Calculated properties

Ru₃SeS₅ (space group P2₁)
functional: the study of doping limits (r2SCAN, against HSE06's band edges)
n-type doping limit below the conduction-band bottom: -1.27 eV
p-type doping limit above the valence-band top: -0.33 eV